Computed values

DFT-r2SCAN run on Y2ReO5 (I4/m, #87) finished: formation enthalpy = -3.07 eV atom⁻¹
r2SCAN+rVV10 run on Cu3AsS3 (R3c, #161) finished: formation enthalpy = -0.22 eV atom⁻¹; vs observed: Cu3AsS3 (phase not stated): formation enthalpy -163.9 kJ/mol (298 K, EMF)
r2SCAN+rVV10 run on Cs2TlP7 (Cm) finished: formation enthalpy = -0.35 eV atom⁻¹
r2SCAN+rVV10 run on ZrTeSe2 (P21/m, #11) finished: formation enthalpy = -1.07 eV atom⁻¹
DFT-r2SCAN run on NiPtO3 (P21/c, #14) finished: formation enthalpy = -0.82 eV atom⁻¹
r2SCAN+U+rVV10 run on vanadium difluoride (Pmmn, #59) finished: formation enthalpy = -2.82 eV atom⁻¹
HSEsol run on Li2Ti3Pd2AuIn3 (I4mm, #107) finished: formation enthalpy = -0.45 eV atom⁻¹
DFT-r2SCAN run on La6MgIn (P4/mmm, #123) finished: formation enthalpy = -0.21 eV atom⁻¹
DFT-r2SCAN run on HoNiZnSi2 (P4/nmm, #129) finished: formation enthalpy = -0.71 eV atom⁻¹
DFT-r2SCAN run on PdAgAu (I41/amd, #141) finished: formation enthalpy = -0.12 eV atom⁻¹
DFT-r2SCAN run on SrIn2N2 (R-3m, #166) finished: formation enthalpy = -0.46 eV atom⁻¹
r2SCAN+U run on TlCuO (I41/acd) finished: formation enthalpy = -0.61 eV atom⁻¹